Calculated properties

rhombohedral Al4As7In4P (space group R3m), neutral missing In atom (v_In) (site 4 of 4), 48-atom cell, chemical potentials of the pure elements | SevenNet-l3i5+D3(BJ) (machine-learned potential) | formation energy: 1.59 eV
trigonal H2SSeY2 (space group P-3m1), neutral Se-on-S antisite (Se_S), 54-atom cell, chemical potentials of the pure elements | HSE06 | formation energy: 0.43 eV
tetragonal CrHf2N4Ti (space group I-4m2), neutral missing Cr atom (v_Cr), 32-atom cell, chemical potentials of the pure elements | MACE-MPA-0 (machine-learned potential) | formation energy: -0.49 eV
orthorhombic ClH3K4 (space group Cmmm), neutral missing H atom (v_H) (site 1 of 2), 48-atom cell, chemical potentials of the pure elements | r2SCAN | formation energy: 1.12 eV
tetragonal Au2CoSc3 (space group P4/mmm), neutral Sc-on-Co antisite (Sc_Co), 24-atom cell, chemical potentials of the pure elements | PET-OMat-S (machine-learned potential) | formation energy: 1.82 eV
monoclinic AcBiNa2Se4 (space group P2/m), neutral Na-on-Bi antisite (Na_Bi), 32-atom cell, chemical potentials of the pure elements | r2SCAN+D3(BJ)-ATM | formation energy: 1.04 eV
BiSiTe3, neutral Si-on-Bi antisite (Si_Bi) in a sheet, 30-atom cell, chemical potentials of the pure elements | r2SCAN | formation energy: 1.57 eV
trigonal Cs2LaLuS4 (space group P-3m1), neutral O interstitial defect (O_i), 32-atom cell, chemical potentials of the pure elements | r2SCAN+rVV10 | formation energy: -0.96 eV
Zr3TiN4 (space group Cmmm), neutral N interstitial, 32-atom cell, from the pure elements | LDA (remark: doubtful: it includes the strain energy of another functional's geometry) | formation energy: 1.50 eV
hexagonal Cl3Pu (space group P63/m), neutral He interstitial defect (He_i), supercell size: 24 atoms, chemical potential limit: Pu-rich | PBEsol | formation energy: 0.16 eV
monoclinic Pt2Se8SnTi (space group C2/m), neutral Pt-on-Se antisite (Pt_Se) (site 3 of 4), 24-atom cell, chemical potentials of the pure elements | r2SCAN+rVV10 | formation energy: 1.33 eV
hexagonal C6MoNbW4 (space group P-6m2), neutral Mo-on-W antisite (Mo_W) (site 2 of 2), 48-atom cell, chemical potentials of the pure elements | HSE06 (remark: doubtful: it includes the strain energy of another functional's geometry) | formation energy: 0.05 eV
tetragonal Al3B2Ru4 (space group P4/mmm), neutral Al-on-B antisite (Al_B), 36-atom cell, chemical potentials of the pure elements | BEEF-vdW (remark: doubtful: it includes the strain energy of another functional's geometry) | formation energy: 1.78 eV
tetragonal Ca2NPdRh (space group P4/mmm), neutral missing Pd atom (v_Pd), 40-atom cell, chemical potentials of the pure elements | HSE06 (remark: doubtful: it includes the strain energy of another functional's geometry) | formation energy: 0.70 eV
AuZn (space group P213), neutral Au vacancy, 32-atom cell, Zn-rich | r2SCAN+D4 | formation energy: 0.57 eV
hexagonal B3Ni7 (space group P63mc), neutral missing B atom (v_B), supercell size: 40 atoms, chemical potential limit: Ni-rich | HSE06 (remark: doubtful: it includes the strain energy of another functional's geometry) | formation energy: 0.93 eV